pristine p(2×2)-reconstructed Si(100) with buckled dimers, S atom (in CH3S; bonded to C, and to Si of the surface) of reacted MeSH (split into CH3S (on Si) and H (on Si)), coverage 0.85 per nm²
functional: r2SCAN+rVV10
remark: other products may be lower
S-C bond distance: 1.82 Å
adsorbate–surface S–Si bond length: 2.13 Å
z coordinate relative to the highest non-hydrogen atom of the slab without adsorbate: 1.8 Å